Simulation summary

crystal; system; method; remark; ΔBE(Br 3d5/2) vs. Br bonded to Si in SiBr4(g) [eV]; Br 3d5/2 binding-energy shift excluding final-state relaxation, relative to Br bound to Si in gaseous SiBr4 [eV]; final-state relaxation contribution to the Br 3d5/2 chemical shift from bromine bonded to silicon in the free SiBr4 molecule [eV]
clean (-111)-oriented monoclinic HfO2 surface; Br atom (bonded to 2 Hf of the surface) of reacted SiBr4 (split into Br3Si (on Hf and O) and Br (on Hf)), adsorption density 0.76 nm⁻²; r2SCAN ΔSCF on r2SCAN+rVV10 geometries; "not checked against measurements; other products may be lower"; -2.99; -1.63; -1.36